{"compound": "Hf3Te2", "space_group": "I4/mmm", "method": "vdW-DF2", "remark": "without LO-TO splitting", "top optical phonon [cm⁻¹]": 154}